Calculated properties

crystal & symmetry & method & E$_{f}$ [eV atom⁻¹] \\
\hline
InBiS$_{2}$ & C2/m & r²SCAN+rVV10 & -0.57 \\
Zn$_{2}$BePd$_{3}$ & P4/mmm & DFT (PBEsol) & -0.60 \\
Cu$_{3}$NaO$_{2}$ & R-3m & r²SCAN+U & -0.80 \\
Al3Ti4Ta2NbO20 & Pnc2 & r2SCAN meta-GGA & -3.20 \\
NiMgO$_{2}$ & Imma & r²SCAN+U & -2.16 \\
lutetium nickelate (LuNiO$_{3}$) & Pnma & r2SCAN meta-GGA & -2.50 \\
Ta$_{3}$YO$_{6}$ & C2/m & r2SCAN meta-GGA & -2.73 \\
Bi$_{2}$Co$_{2}$TaSc & I-42d & DFT (PBEsol) & -0.32 \\
rhenium tetrafluoride (ReF$_{4}$) & I4/mmm & optB86b-vdW & -1.93 \\
MoEr$_{2}$O$_{6}$ & P2/c & r2SCAN meta-GGA & -3.25 \\
Cr$_{3}$In$_{3}$Fe$_{2}$Hg$_{4}$O$_{16}$ & R-3m & r²SCAN+U & -1.54 \\
Ru$_{3}$Ge$_{4}$Sb$_{3}$ & Im-3m & r2SCAN meta-GGA & -0.15 \\
antiperovskite Mn3NiN & Pm-3m & r2SCAN meta-GGA & -0.36 \\
Mn$_{4}$Sr$_{3}$BaO$_{12}$ & R-3m & r²SCAN+U & -2.48 \\
Co$_{2}$Zr$_{2}$GeTe & R3m & r2SCAN meta-GGA & -0.71 \\
Al$_{2}$Be$_{2}$CSe$_{2}$S & Pmm2 & r2SCAN meta-GGA & -0.79 \\
ThPd$_{2}$S$_{4}$ & I4$_{1}$/a & r2SCAN meta-GGA & -1.23 \\
VAl$_{2}$S$_{4}$ & P-3m1 & r²SCAN+rVV10 & -1.27 \\
MgCs$_{2}$GeTe$_{4}$ & I-42m & r²SCAN+rVV10 & -0.88 \\
Sn$_{2}$LaKTe$_{2}$O$_{12}$ & P312 & r2SCAN meta-GGA & -1.88 \\
Al$_{8}$Ir$_{16}$HfSc$_{7}$ & Fm-3m & r2SCAN meta-GGA & -1.08 \\
Sn$_{3}$CdGeTe$_{3}$Se$_{2}$ & P3m1 & r²SCANh & -0.32 \\
Pt$_{7}$S$_{8}$ & Pmmm & r²SCAN+rVV10 & -0.43 \\
L12 CuNi$_{3}$ & - & r2SCAN meta-GGA & 0.05 \\
barium digermanate (BaGe$_{2}$O$_{5}$) & Cmce & HSE06 hybrid DFT & -2.09 \\
MoNbCa$_{2}$O$_{6}$ & P2$_{1}$/c & r²SCAN+U & -3.02 \\
Mn$_{4}$Ba$_{7}$O$_{15}$ & P2$_{1}$/c & r²SCAN+U & -2.65 \\
CaK$_{2}$Te$_{2}$ & I4$_{1}$/acd & r²SCAN+rVV10 & -1.41 \\
Be$_{3}$MgTe$_{4}$ & Pmc2$_{1}$ & r²SCAN+rVV10 & -0.56 \\
RhAc$_{4}$H$_{12}$ & Im-3m & r2SCAN meta-GGA & -0.48 \\
samarium oxyfluoride (SmOF) & R-3m & r2SCAN meta-GGA & -4.16 \\
BiSbS$_{4}$ & C2/m & r²SCAN+rVV10 & -0.30 \\